DFT results

MoCo8 (#139) by BLYP (remark: doubtful) => DOS within ~0.4 eV of E_F 1.316 states/eV per atom, electron spin polarization in an energy window around E_F -49.19 %, highest spin moment of any atom 1.326 Bohr magnetons
ilmenite-type SnTiO3 by r2SCAN+rVV10 => average volume per atom 15.2 Å³/atom
NbSeI3 (C2/c), Sb substituting for Se, 1 in 8 by rVV10 (remark: doubtful: it relaxed to a cell whose proportions differ from the given one's by over 8%) => net spin magnetic moment per cell 1 Bohr magnetons, highest spin moment of any atom 0.187 Bohr magnetons
hcp Au (P63/mmc), Zn substituting for Au, 1 in 36 by DFT (r2SCAN) => DOS within ~0.4 eV of E_F 0.294 states/eV per atom
CaNi2P2O8 (#148), neutral V_O defect (1-fold site), 52-atom simulation cell by DFT (PBEsol) => net spin magnetic moment per cell 0.000 Bohr magnetons, highest spin moment of any atom 1.569 Bohr magnetons
Cd5ZnS2Te4 (#1), neutral O_i defect, relative to the pure elements, supercell of 24 atoms by DFT (PBEsol) => E_f -0.56 eV
HoIn3(111) slab (#221), t_film = 5.3 Å by BEEF-vdW => surface energy 0.58 J/m2
MnFeAl2 (#119), neutral V_Al defect (site 1 of 2), relative to the pure elements, supercell of 36 atoms by PET-OMat-S (machine-learned potential) => E_f 2.26 eV
AgCu2O4 (C2/c), F substituting for O, 1 in 16 by SevenNet-0 (machine-learned potential) => substitution energy E_sub -1.51 eV
Ir2NiGe4, (001) film, about 11 Å thick (on the ordered crystal's own axes), with Co for the outermost Ir by HISS => DOS within ~0.2 eV of E_F 0.359 states/eV per atom
Ca2Pd2Al4SiGe (#38) by PET-MAD-S 1.6 (machine-learned potential) => bulk elastic modulus 83 GPa
Na2CN2(010) slab (#12), t_film = 19.8 Å by hybrid DFT (HSE06) => electron affinity (EA) 1.14 eV
CoPtNi2 (#99) by optB88-vdW => computed VBM–CBM gap 0.00 eV
Mg3HfNi4(110) slab (#123), t_film = 8.7 Å by DFT (PBEsol) => surface energy 1.45 J/m2
LaAuN (P4/nmm), (100) surface, 3.6 Å film by DFT (r2SCAN) (remark: doubtful) => DOS within ~0.2 eV of E_F 0.248 states/eV per atom
Hf4InC2Te (#38) by DFT (r2SCAN) => lattice constant a 13.93 angstrom, b lattice parameter 3.407 angstrom, unit-cell parameter c 5.906 angstrom, density 11.61 g/cm^3, average nearest-neighbor distance 2.478 angstrom, mean nearest-neighbour (NN) distance of indium for a coordination number of 6 3.141 angstrom
CuIn2AsSe2(100) slab (#119), t_film = 8.4 Å by DFT (LDA) => electron affinity (EA) 4.73 eV
Sc5Co2 (#15) by PET-OMat-S (machine-learned potential) => G_Hill 22.23 GPa, E_VRH 60.22 GPa, polycrystalline Poisson's ratio ν (Hill average) 0.354, speed of sound (longitudinal, polycrystalline) 4.908 km s⁻¹, transverse elastic wave velocity in the polycrystal 2.331 km s⁻¹, Debye temperature (elastic) 288.3 K
PdCr2Te4 (#141), Mn_Cr defect, site fraction 1/8 by DFT (LDA) => DOS within ~0.4 eV of E_F 0.496 states/eV per atom, electron spin polarization in an energy window around E_F 18.68 %, net spin magnetic moment per cell 21.22 Bohr magnetons, highest spin moment of any atom 3.164 Bohr magnetons
perovskite KUO3, Ti_U defect, site fraction 1/7 by DFT (r2SCAN) => substitution energy E_sub 2.62 eV
ScNbSi (P4/nmm), (100) surface, 5.8 Å film by MVS => vacuum work function 3.74 eV
NiCu8 (#139) by DFT (PBEsol) => DOS within ~0.4 eV of E_F 0.377 states/eV per atom
SrTl2O2 (R-3m), Pb substituting for Tl, 1 in 14 by r2SCAN+D3(BJ) (remark: doubtful) => unit-cell parameter c 27.67 angstrom
La3In2Ge, thin film exposing the (10-10) face, thickness: approx. 9 Å, indexing: ordered cell, substitution: Mg for outermost In by AM05 => vacuum work function 2.54 eV